Computed values

compound & system & theory & remark & gallium 2p initial-state chemical shift in binding energy, referenced to the perfect lattice and averaged over the 2 atoms in the higher-valued of 2 distinct sets lying 3.8 Å from the centre of the defect [eV] & average change in phosphorus 2p binding energy from its perfect-crystal value for 2 atoms 3.8 Å from the defect center (initial-state approximation) [eV] & average change in phosphorus 2p binding energy from its perfect-crystal value for 2 atoms 3.9 Å from the defect center (initial-state approximation) [eV] & average change in phosphorus 2p binding energy from its perfect-crystal value for 2 atoms 4.1 Å from the defect center (initial-state approximation) [eV] & initial-state shift in P 2p core-electron binding energy (ΔCEBE) from its perfect-crystal value, for a single atom 4.7 Å from the defect center [eV] \\
\hline
cubic GaP & $\mathrm{O_{P}}$–$\mathrm{H_{i}}$, charge +2 & DFT-r2SCAN & such values missed their lab check, which had only other elements; one k-point can split like atoms by about 0.3 eV & 0.54 & 0.61 & 0.53 & 0.73 & 0.72 \\